Simulation summary

With PBEsol ΔSCF on r²SCAN+rVV10 geometries, we obtain for a surface Co atom (bonded to 9 Co, and to F of the adsorbate; 0.1 Å above the adsorbate-free surface's top heavy atom; one of 4 alike) beside reacted F2 (split into 2 × F (on Co)) on clean Co(0001) (adsorbate coverage of 1.19 per nm²) (remark: its lab check passed, but had no case like this; other products may be lower; about the mean of a spin-split line) a ΔBE(Co 2p3/2) vs. the substrate peak of -0.20 eV.